Formula; Functional; Remark; Segregation energy from its most stable site in bulk Rh (negative if bound) [eV]
Al diffusion in fcc Rh along the Σ3 (111) symmetric tilt grain boundary with tilt axis [1-10]; DFT (PBEsol); the same calculation in r2SCAN missed its lab check; -0.08